Calculated properties

When HfTiS3Se (space group P3m1) is calculated with HSE, the calculated maximum gap around the Fermi energy is 0.341 eV and the calculated E_gap (HOMO-LUMO) is 0.341 eV.
When trigonal Ge1 Mn1 Sc2 Te5 (space group P3m1) is calculated with DFT-LDA, the calculated E_gap (HOMO-LUMO) is 0.182 eV.
We ran PBE0@PBE on monoclinic Al3 B1 P4(010) surface (space group Cm) (3.7 Å thick layer) and found that its calculated minimum direct band gap is 3.411 eV.
When monoclinic C3 Hf5 N3 Zr1 (space group Cm) is calculated with GGA-PBE, the crystal density is 12.05 g/cm^3, the average distance from each atom to its closest neighbor is 2.285 angstrom, the a is 16.91 angstrom, the lattice constant b is 3.258 angstrom, the length of lattice vector c is 5.633 angstrom and the ∠(a, c) of the conventional cell is 109.4 deg.
When monoclinic Br1 Cl1 Hf1 N2 Ti1 (space group Pm) is calculated with optB88-vdW, the ΔH_f is -1.95 eV atom⁻¹.
We ran GGA-PBE on orthorhombic Cs1 Rb1 S3 (space group Cmc2_1) and found that its volume per atom is 34.3 Å³ per atom.
When MoSiC2 (space group P3m1) is calculated with PET-OMAD-S (machine-learned potential), the Voigt–Reuss–Hill shear modulus is 70.12 GPa, the E_VRH is 189.9 GPa, the C11 is 318.0 GPa, the C12 is 135.7 GPa, the C13 is 156.0 GPa and the C33 is 449.5 GPa.
When orthorhombic Al1 As2 Ga2 P1(010) surface (space group Imm2) (6.0 Å thick layer) is calculated with GGA-PBE, the surface energy per unit area is 0.70 J/m².